With r2SCAN+rVV10//rev-vdW-DF2, we obtain for the reaction Ru(Me-amd)* + O* → Ru* + CH3NC(CH3)(O)NCH3* on Ru(0001) (Me-amd: N,N'-dimethylacetamidinate) (remark: the same calculation in rev-vdW-DF2 missed its lab check; the saddle is only one stage's, and another may be higher; DFT didn't follow the whole path) an Ea relative to separately adsorbed reactants of 2.61 eV.
With r2SCAN+rVV10//rev-vdW-DF2, we obtain for NH3* + F* → NH2* + HF* on Mo(110) (10.7 F/nm² precoverage) (in-plane cell area 1.12 nm²) (remark: the same calculation in rev-vdW-DF2 missed its lab check on clean surfaces' barriers; the layer rearranges into a higher form than its reference, and a lower one may exist; the layer has a lower arrangement that the search missed) an Ea relative to separately adsorbed reactants of 1.14 eV.